r2SCANh run on Ga2SbB3N6 (R3), at 3 GPa finished: computed smallest direct gap = 3.548 eV
PBE run on TaInPCl, sheet, +1.5% biaxial strain in its plane (remark: without LO-TO splitting) finished: maximum zone-center phonon frequency (no LO-TO splitting) = 431 cm⁻¹